compound	case	theory	remark	intensity-weighted harmonic frequency ΣI_iω_i/ΣI_i [cm-1]
otherwise H-covered Si(110)	band of the Si-Cl stretch of Cl bonded to Si (mixed with the motion of the slab's own bonds; 2 modes per cell) at the reacting site after the step SiH2Cl2(g) → SiH2Cl* + Cl* (at two bonded surface atoms (bare Si and bare Si)), 1.3 nm² cell	rev-vdW-DF2	the product may have lower forms	516